Computed values

Within WC, GdIr2Si2 (space group I4/mmm) is found to have a net magnetic moment μ of 0.00 Bohr magnetons per atom.

Within HSE06+D3, CCl4 (carbon tet) (space group I-42m, no. 121) is found to have a volume of 28.2 Å³/atom.

SnPb3STeSe2 (space group Pmm2, no. 25) was studied in SOGGA11, where its ΔH_mix relative to SnPb3STe3 (Pmm2) and SnPb3SSe3 (Pmm2) equals 14.09 meV per atom.

Ba6ZrSe5O3 (space group Fmm2) was studied in r2SCAN meta-GGA, where its lowest ω_opt(Γ) (< 0 if imaginary) equals -71.64 cm-1, its ⟨ε∞⟩ equals 4.696 and its static refractive index n(0) averaged over directions equals 2.167.